First-principles data

Task: estimate the HISS result for a single N-for-O substitution in a low-density model of amorphous InGaZnO4 at 5.53 g/cm³ (O site, original bond lengths Ga–O 1.86 Å, Zn–O 1.94 Å, In–O 2.32 and 2.40 Å) (remark: a learned potential made the glass; not checked against measurements, and a related check on crystals missed; a single hole may be bound too weakly; one site in one model).
Answer: effective correlation energy U_eff 0.31 eV

Q: What does TASK give for interstitial H near the interface of nitrided SiO2 on 4H-SiC(11-20) (3.8 Å deep in the amorphous SiO2 measured from interface #2, number of bonds: 1 to N for charge +1 e, 1 to Si for charge -1 e) (remark: one site in one model; its depth differs with its charge; the same calculation in HSE06 missed its lab check)?
A: The disproportionation energy U_eff for 2 D^q → D^(q+1) + D^(q−1), q = 0 is -2.68 eV.

Task: estimate the DFT (r2SCAN) result for a near-interface dangling-bond defect on a Si atom bonded to three O atoms, in SiO2 on (111) silicon (model 2) (1.2 Å into the a-SiO2 from interface 1) (remark: one site in one model; a nearby site is lower; a lower state of another sort isn't counted; the same calculation in HSE06 missed its lab check).
Answer: disproportionation energy U_eff for 2 D^q → D^(q+1) + D^(q−1), q = 0 1.34 eV

Q: What does DFT (r2SCAN) give for interstitial O in non-crystalline In-Zn oxide of metal ratio In:Zn = 1:3 (at a site where it rests at charge 0 as a peroxide ion, with O bonded to Zn at 2.06 Å, Zn at 2.06 Å, In at 2.40 Å, and O bonded to Zn at 1.96 Å, Zn at 2.16 Å, Zn at 2.24 Å) (remark: a learned potential made the glass; not checked against measurements, and a related check on crystals missed; a single hole may be bound too weakly; one site in one model; includes a lasting rearrangement of the glass; a lower form of another sort isn't counted; the holes would rather be in the valence band)?
A: The effective correlation energy U_eff is -1.65 eV.